Calculated properties

[r2SCAN molecular dynamics] monoclinic HfO2(-111) after fluorination to a coverage of 18.3 F/nm², recoil ejection of HfF from the surface, kick along the outward normal to the group HfF as a whole, which has 3 Hf-O and 4 Hf-F bonds to the surface and whose Hf lies 1.78 Å below the highest atom, 1.31 nm² cell at 0 K, one trajectory after a recoil of 13.84 eV, the departing fragment being the kicked atoms with any ligands that hung on them, less any that have broken away: peak restoring force F_max on the ejecting fragment = 4.63 eV/Å, rise of the departing fragment at the greatest force = 1.96 Å
[r2SCAN molecular dynamics] non-crystalline SiO2 with free OH, rearranged, then with added HF at an areal density of 0.7 nm⁻², recoil ejection of SiF(OH) from the surface, kick along the outward normal to the group SiF(OH) as a whole, which has 2 Si-O bonds to the surface and whose Si lies 1.39 Å below the highest atom, 1.45 nm² cell at 0 K, one trajectory after a recoil of 18.65 eV, the departing fragment being the kicked atoms with any ligands that hung on them, less any that have broken away (remark: a learned potential made the glass): peak restoring force F_max on the ejecting fragment = 9.12 eV/Å, rise of the departing fragment at the greatest force = 1.20 Å
[r2SCAN molecular dynamics] (100) surface of aluminum, initially bare, with 18.9 chlorine atoms added per square nanometer, recoil ejection of AlCl2 from the surface, kick along the outward normal to the group AlCl2 as a whole, which has 2 Al-Cl bonds to the surface and whose Al lies 1.30 Å below the highest atom, 1.27 nm² cell at 0 K, one trajectory after a recoil of 2.353 eV, the departing fragment being the kicked atoms with any ligands that hung on them, less any that have broken away (remark: may be off, as the trajectory didn't conserve energy well): peak restoring force F_max on the ejecting fragment = 1.83 eV/Å, rise of the departing fragment at the greatest force = 0.76 Å
[r2SCAN molecular dynamics] monolayer MoS2 with F substituting for S at 8.6 per nm², recoil ejection of MoF from the surface, kick along the outward normal to the group MoF as a whole with ligands that it shared with its neighbours, which has 3 Mo-S, 2 Mo-F and 2 F-Mo bonds to the surface and whose Mo lies 1.90 Å below the highest atom, 1.40 nm² cell at 0 K, one trajectory after a recoil of 10.65 eV, the departing fragment being the kicked atoms with any ligands that hung on them, less any that have broken away: peak restoring force F_max on the ejecting fragment = 8.62 eV/Å, rise of the departing fragment at the greatest force = 0.48 Å